| Formula | Symmetry | Case | Method | Average DOS within approximately ±0.2 eV of the Fermi level [states/eV per atom] | Average band velocity magnitude at EF [10⁵ m/s] |
|---|---|---|---|---|---|
| zirconium tantalum nitride (ZrTaN₂) | P6̄m2 | on the lattice of ZrMoN2 | PBE | 0.449 | 6.212 |